Computed values

According to r2SCAN+U, SrTi4O8 (P-1) has a Bader partial charge averaged over Sr sites of 1.70 e, a Bader partial charge averaged over Ti sites of 2.18 e and a Bader partial charge averaged over O sites of -1.30 e.
According to r2SCAN+U+rVV10, NiSbO2Cl (P21/m) has a Bader partial charge averaged over Ni sites of 1.30 e, a Bader partial charge averaged over Sb sites of 1.94 e, a Bader partial charge averaged over O sites of -1.28 e and a Bader partial charge averaged over Cl sites of -0.67 e.
At the r2SCAN shifted to the HSE06 gap level, tetragonal Bi₂RuNiZr₂ (No. 122) shows a RI at 589 nm (polarization ⊥ c) of 5.69 and a refractive index at 589 nm for light polarized along c of 6.11.
At the r2SCAN+rVV10 level, SrYCuSe3 (P21/m) shows an electron DOS mass m_de of 1.2 m_e, an effective density of states for electrons at T = 300 K of 3.5e+19 per cm³, an energy separation to the next conduction band of 0.56 eV, an effective mass of a hole (m*_h) of 1.2 m_e, a hole density-of-states effective mass of 3.4 m_e and a valence band effective density of states N_v at 300 K of 1.6e+20 per cm³.
At the DFT (r2SCAN) level, Mg5AgAl (C2/c) shows a worst-axis ρ_0λ of 17.0 ×10⁻¹⁶ Ω m².
According to DFT (r2SCAN), monoclinic Au₆Ag₅Pd (No. 12) has an average interband ε₂ between 800 and 2500 nm of 13.
According to DFT (r2SCAN), SrSnF6 (R-3) has an electron effective mass in the ab plane of 0.74 m_e and an electron effective mass m_e* along the c direction of 0.73 m_e.
At the DFT (r2SCAN) level, Ca2Pd2Hg (Immm) shows a R(450 nm) of 42 %, a R(550 nm) of 53 %, a R(633 nm) of 55 % and a R(650 nm) of 55 %.
According to DFT (r2SCAN), orthorhombic Al₂Cu₃Pd (No. 70) has a Bader partial charge averaged over Pd sites of -1.76 e, a Bader partial charge averaged over Cu sites of -0.49 e and a Bader partial charge averaged over Al sites of 1.61 e.
At the r2SCAN+rVV10 level, monoclinic AlRbP₂Se₇ (No. 5) shows a nearest-neighbour bond length d(P–Se) of 2.18 Å, a nearest-neighbour bond length d(Al–Se) of 2.54 Å and a nearest-neighbour bond length d(Rb–Se) of 3.51 Å.
At the DFT (r2SCAN) level, orthorhombic Ta₁₀MgBa₄O₃₀ (No. 44) shows an average QTAIM atomic volume of Ba of 22.8 Å^3, an average QTAIM atomic volume of Mg of 5.2 Å^3, an average QTAIM atomic volume of Ta of 9.0 Å^3 and an average QTAIM atomic volume of O of 13.9 Å^3.
At the DFT (r2SCAN) level, rhombohedral Lu₂O₃ (No. 167) shows a single-crystal elastic constant C11 of 296 GPa, a single-crystal elastic constant C12 of 143 GPa, a single-crystal elastic constant C13 of 107 GPa, a single-crystal elastic constant C33 of 214 GPa, a single-crystal elastic constant C44 of 79.0 GPa and a single-crystal elastic constant C14 of 8.9 GPa.
According to DFT (r2SCAN), KLi6BiO6 (R-3m) has an O 2p orbital occupancy per atom of 5.3 and a normalized first moment of the occupied O 2p projected density of states about the VBM of -1.40 eV.
At the r2SCAN+rVV10 level, orthorhombic PtTe₂ (No. 63) shows a modulus of elasticity in shear of 39.1 GPa, a Young modulus of 98.6 GPa, a Poisson's ratio of 0.26, a theoretical density of 10.1 g/cm³, a bulk modulus of 63.0 GPa and a universal anisotropic index of 1.5. Experimentally, PtTe2 (moncheite, P-3m1) has a density of 10.16 g/cm³.
At the DFT (r2SCAN) level, triclinic Al₂₄Pt₉Sr₄ (No. 2) shows an average QTAIM atomic volume of Sr of 17.2 Å^3, an average QTAIM atomic volume of Pt of 38.5 Å^3 and an average QTAIM atomic volume of Al of 9.9 Å^3.
At the DFT (r2SCAN) level, Ca2Co2SiC (Immm) shows a single-crystal elastic constant C11 of 210 GPa, a single-crystal elastic constant C12 of 87.0 GPa, a single-crystal elastic constant C13 of 39.2 GPa, a single-crystal elastic constant C22 of 319 GPa, a single-crystal elastic constant C23 of 19.5 GPa and a single-crystal elastic constant C33 of 139 GPa.
At the DFT (r2SCAN) level, monoclinic AlZn₆Ag₂ (No. 15) shows a distance between nearest zinc atoms of 2.52 Å, a nearest-neighbour bond length d(Ag–Zn) of 2.64 Å and a nearest-neighbour bond length d(Zn–Al) of 2.67 Å.
At the r2SCAN+rVV10 level, monoclinic Bi₂Sn₂Ba₂As (No. 12) (remark: elastically unstable) shows a theoretical density of 6.94 g/cm³.
At the r2SCAN+rVV10 level, triclinic C₁₆H₉NO₂S (No. 2) shows a N 2p orbital occupancy per atom of 3.6, a normalized first moment of the occupied N 2p projected density of states about the VBM of -4.04 eV, a S 3p orbital occupancy per atom of 3.8 and a normalized first moment of the occupied S 3p projected density of states about the VBM of -3.84 eV.
At the DFT (r2SCAN) level, Sc5RuAu4 (P4/mmm) shows a 400–700 nm absorption cross section per volume of a sphere in water in the small-particle limit of 23 μm²/μm³ and a 700–1350 nm absorption cross section per volume of a sphere in water in the small-particle limit of 8.6 μm²/μm³.
At the hybrid DFT (HSE06) level, trigonal PuMnCsF₆ (No. 149) shows a calculated min. direct gap of 3.83 eV.
At the DFT (r2SCAN) level, tetragonal PtIrMgSc (No. 99) shows an atomic volume of 16.1 Å^3/atom.
According to r2SCAN+U shifted to the HSE06 gap, monoclinic Co₃MgP₈O₂₄ (No. 5) has a direct absorption onset at α = 1 μm⁻¹ of 5.64 eV, a calculated absorption edge offset above E_g of 0.70 eV, a direct absorption onset at α = 10 μm⁻¹ of 8.69 eV, a direct absorption coefficient at 589 nm of 0.00 per μm and a maximum theoretical PV efficiency for a 0.5-micrometer-thick absorber (direct absorption only) of 0.0 %.
At the DFT (r2SCAN) level, Sc3PtGa3Ge2 (P-62m) shows a Sc 3d projected DOS at the Fermi level (states/eV per Sc atom) of 0.80, a Pt 5d projected DOS at the Fermi level (states/eV per Pt atom) of 0.41, a Ga 4s projected DOS at the Fermi level (states/eV per Ga atom) of 0.092, a Ga 4p projected DOS at the Fermi level (states/eV per Ga atom) of 0.27, a Ge 4s projected DOS at the Fermi level (states/eV per Ge atom) of 0.066 and a Ge 4p projected DOS at the Fermi level (states/eV per Ge atom) of 0.15.